a free-standing (100) film of 6 cation layers cut from polar orthorhombic (Pca21) Hf0.5Zr0.5O2 (polar axis c, Hf and Zr in alternate planes, 1×2 cell, bare, doped with 2 Lu for Hf and 1 O vacancy per 51 Å² cell, dopants in the second cation layer at the face with the lower vacuum level before doping) was studied in r2SCAN+rVV10 (remark: this method missed its lab check; the doped film is only metastable; includes a rearrangement of a face with the dopants in the middle), where its segregation energy of lutetium relative to the middle of the film, negative if favourable equals -0.063 eV per Lu.